Task: estimate the LAK on r2SCAN geometries result for an O atom (bonded to 2 In and 1 Ga; 3.58 Å from the defect) at an O vacancy holding one H (charge -1; as H on metal; the missing O was bonded to 2 Ga and 1 Zn; nearest metals In at 2.0 Å, In at 2.1 Å, In at 2.4 Å, Ga at 2.8 Å and Ga at 3.5 Å) in amorphous InGaZnO4 (remark: such values missed their lab check; a learned potential made the glass; it may ionize in a larger cell; metals trap two of the electrons, and in HSE06 such forms are almost never as stable as charge +1).
Answer: ¹⁷O quadrupolar coupling constant C_Q 3.99 MHz